Simulation summary

* cubic MgO₂, Co_Mg center, 1 in every 16 substituted: PBEsol+U net spin magnetization integrated over the cell 3 μ_B, maximum local spin moment 2.663 μ_B